Calculated properties

crystal	case	functional	remark	Co 2p3/2 core-level binding energy (CLBE, Fermi-level reference, aligned to one measured peak) [eV]
clean Co(0001) surface	surface Co atom (bonded to 9 Co, and to Zr of the adsorbate; 0.2 Å below the adsorbate-free surface's top heavy atom) beside intact adsorbed ZrCl4, adsorbed at an areal density of 1.19/nm²	PBEsol ΔSCF on r2SCAN+rVV10 geometries	its lab check passed, but had no case like this; its calibration, in a metal, may not carry over; about the mean of a spin-split line	778.42